Simulation summary

With HSE06, we obtain for Hg<sub>2</sub>Mo<sub>5</sub>O<sub>16</sub> (P2/c) a computed band-gap energy of 3.23 eV.
With r²SCAN, we obtain for La<sub>4</sub>AuIn<sub>3</sub> (P4/mmm) a CIE L* of 83, a CIELAB a* of -1, a b* (CIELAB color) of 4 and a CIELAB chroma of 4.
Calculations on Na<sub>2</sub>MnVSe<sub>4</sub> (P2/m) with r²SCAN yield a Mn 3d contribution to N(E<sub>F</sub>) in states per eV per Mn atom of 0.23, a V 3d contribution to N(E<sub>F</sub>) in states per eV per V atom of 1.26 and a Se 4p contribution to N(E<sub>F</sub>) in states per eV per Se atom of 0.29.
With r²SCAN+rVV10, we obtain for RbLa2Br7 (Cmmm) a Rb 4p PDOS per atom integrated over occupied states of 6.0, a barycentre of the filled part of the Rb 4p band referenced to the valence band edge E<sub>v</sub> of -10.11 eV, a La 5d PDOS per atom integrated over occupied states of 1.6, a La 4f PDOS per atom integrated over occupied states of 0.2, a barycentre of the filled part of the La 4f band referenced to the valence band edge E<sub>v</sub> of -1.42 eV and a Br 4p PDOS per atom integrated over occupied states of 5.4.